DFT results

formula; space group; functional; remark; result
Sc2CoIn; P4/mmm, #123; r²SCAN; the magnetic order is undecided; "maximum atomic magnetic moment μ_max 1.58 μ_B; magnetic polarization J 0.15 T; magnitude of the spin polarization at the Fermi level 9 %; energetic preference for ferromagnetism over the lowest-lying alternative ordering 3 meV per magnetic atom"
Zn2PtO4; Cmmm; HSE06; -; "theoretical lowest direct bandgap 3.13 eV; theoretical band gap in the presence of spin-orbit coupling 3.11 eV"
Ba6SrYb2Al6O18; Pnnm, #58; r²SCAN; -; formation enthalpy -3.17 eV atom⁻¹
BaAg2Te2; Pnma, #62; r²SCAN+rVV10; -; net magnetic moment μ 0.00 μB/atom
Nb6PbSi; F4132, #210; r²SCAN; -; "shear modulus 59 GPa; elastic modulus (E) 157 GPa"
Ti5InGaC3; R3m, #160; GGA-PBEsol; -; "density 5.79 g/cm^3; decomposition energy (negative if stable) 3 meV atom⁻¹; electronic DOS g(EF) 0.30 per eV per atom"
SmAcBe2O5; Cc, #9; r²SCAN; -; static dielectric constant κ 25.0
Ra2SrMoO6; C2/m, #12; r²SCAN+U; -; net magnetic moment μ 0.00 μB/atom